Computed values

When rhombohedral Nb₂CAl [R3̄m, no. 166] is calculated with DFT-r2SCAN, the density of states within about 0.2 eV of the Fermi level is 0.561 states/eV per atom and the mean Fermi velocity is 4.221 10⁵ m/s.
We ran PET-OMat-S (machine-learned potential) on monoclinic ordered Sn₀.₂₅Si₀.₂₅Ge₀.₅ [P2, no. 3] and found that its energy of formation is 0.30 eV per atom.
When trigonal Ga₂AlAs₃ [P3m1, no. 156] (-0.8% biaxial strain in the (10-10) plane) is calculated with DFT-PBE, the lowest optical phonon at the zone centre (negative if imaginary) is 54.12 cm⁻¹.
We ran DFT-PBE on tetragonal Li₄BaN₂ [I4₁/amd, no. 141] (remark: doubtful: it includes the strain energy of another functional's geometry) and found that its energy of formation is -0.42 eV per atom.
We ran DFT-HSE06 on a sheet of Bi₂Te₃ and found that its ionization potential is 5.73 eV.
We ran PET-OMat-S (machine-learned potential) on cubic Sn₃Sb₂ [Pn3̄m, no. 224] and found that its volume is 36.3 Å³ per atom.
When hexagonal ScGaO₃ [P6₃/mmc, no. 194] (-2.4% biaxial strain in the (11-20) plane) is calculated with DFT-HSE06, the calculated band gap is 4.90 eV.
When InBPSb [Pmm2] is calculated with PET-MAD-S 1.6 (machine-learned potential), the volume is 21.3 Å³ per atom.